orthorhombic Mg₂Zn₄Ga₅ [Immm, No. 71] / DFT (r2SCAN) / quadrupole coupling size (Zn) 5.71 MHz / highest NQR line (Zn) 1.60 MHz
tetragonal Ce₂PtIn₈ [P4/mmm, No. 123] / DFT (r2SCAN) / states at the Fermi level 0.45 per eV per atom
TiGeSi [Fdd2] / DFT (r2SCAN) / elastic constant (C44) 74.8 GPa / elastic constant (C55) 106 GPa / elastic constant (C66) 102 GPa
monoclinic ZnMnGe₂O₆ [C2/c, No. 15] / r2SCAN+U / mean electron mass 0.35 m_e
triclinic Tl₂MnGaO₆ [P1, No. 1] / DFT (r2SCAN) / calculated band gap 0.06 eV
Cs2RuBr6 [I4/mmm] / r2SCAN+rVV10 / energy above hull 0.0 meV/atom / cohesive energy 3.12 eV/atom / density 4.75 g/cm³
Ca2Cu7Al12 [P-3] / DFT (r2SCAN) / mean Bader charge (Ca) 1.37 e / mean Bader charge (Cu) -2.50 e / mean Bader charge (Al) 1.23 e
triclinic BiMnO(PO₄) [P-1, No. 2] / r2SCAN+U / net moment 0.00 μB/atom
monoclinic Cu₂Au₂In [C2/m, No. 12] / DFT (r2SCAN) / states at the Fermi level per eV per atom of its element (Cu 3d) 0.098 / states at the Fermi level per eV per atom of its element (Au 5d) 0.075 / states at the Fermi level per eV per atom of its element (In 5s) 0.13 / states at the Fermi level per eV per atom of its element (In 5p) 0.42
orthorhombic Cs₂Mg₃SiAs₄ [C222, No. 21] / r2SCAN+rVV10 / energy of formation -0.73 eV/atom
tetragonal RaVSi₂O₇ [I4/mmm, No. 139] / hybrid DFT (HSE06) / calculated band gap 4.16 eV
NdTbCu2O2Te2 [P4mm] / hybrid DFT (HSE06) (remark: 4f levels left out) / calculated band gap 2.12 eV
rhombohedral Ti₃IrS₈ [R-3m, No. 166] / r2SCAN+rVV10 / elastic constant (C11) 123 GPa / elastic constant (C12) 35.3 GPa / elastic constant (C13) 12.2 GPa / elastic constant (C33) 42.0 GPa / elastic constant (C44) 5.9 GPa / elastic constant (C14) 1.1 GPa
trigonal CsKSn₂Bi₂ [P3m1, No. 156] / r2SCAN+rVV10 / calculated band gap 0.16 eV
trigonal SrRhTeO₆ [P312, No. 149] / DFT (r2SCAN) / effective density of valence states at 300 K 6.5e+19 per cm³ / distance to the next valence band of its spin 0.33 eV / distance to the valence top of the other spin 0.23 eV
C4H5CdN2O4P [P21/c] / r2SCAN+rVV10 / bulk over shear modulus 2.02 / longitudinal sound speed 4.12 km/s / transverse sound speed 2.25 km/s / mean sound speed 2.51 km/s / Debye temperature 339 K / minimum lattice thermal conductivity 0.99 W/(m K)
monoclinic AgAm₂Cl₈ [C2/m, No. 12] / hybrid DFT (HSE06) / calculated band gap 0.96 eV
monoclinic Sr₃Cu₂Sn₄ [C2/m, No. 12] / DFT (r2SCAN) / elastic constant (C46) -2.5 GPa
tetragonal La₄CuGa₃ [P4/mmm, No. 123] / DFT (r2SCAN) / interband ε2 (3 eV) 9.5 / interband ε2 (5 eV) 7.4
monoclinic Zr₂AuGa₃ [Cm, No. 8] / DFT (r2SCAN) / shear modulus 57.6 GPa / Young's modulus 150 GPa / Poisson ratio 0.31 / density 9.12 g/cm³ / hydrostatic bulk modulus 128 GPa / universal anisotropy index 1.2
Ti5Co [Cmcm] / DFT (r2SCAN) / interband ε2 (0.5 eV) 95 / interband ε2 (0.75 eV) 62 / interband ε2 (1 eV) 40 / interband ε2 (1.25 eV) 36 / interband ε2 (1.5 eV) 31 / interband ε2 (2 eV) 24
orthorhombic Pd₈Zn₂As [Immm, No. 71] / DFT (r2SCAN) / energy of formation -0.36 eV/atom
monoclinic Na₃Ac₂PuSe₆ [C2/m, No. 12] / r2SCAN+rVV10 / energy of formation -1.91 eV/atom
monoclinic La₆As₃P₂O [C2/m, No. 12] / r2SCAN+rVV10 / electrons per atom (filled shells, La 5d) 1.9 / band centre from the Fermi level (filled shells, La 5d) -2.75 eV / electrons per atom (filled shells, La 4f) 0.2 / band centre from the Fermi level (filled shells, La 4f) -1.96 eV / electrons per atom (filled shells, As 4s) 1.5 / band centre from the Fermi level (filled shells, As 4s) -10.16 eV